First-principles data

At the DFT-PBEsol level, beta-Al2TiO5 in Cmcm (+2.4% uniaxial strain along [010], other dimensions held) shows a strain-induced change in total energy of 5.913 meV atom⁻¹ and a uniaxial stress (+ tensile, − compressive) of 7.652 GPa. At the PET-OMat-S (machine-learned potential) level, Sc3ZrCu2 in P4/mmm (under biaxial strain of +2.4% in the (001) plane) shows a strain-induced change in total energy of 6.506 meV atom⁻¹ and an average in-plane stress (tensile positive) of 2.232 GPa.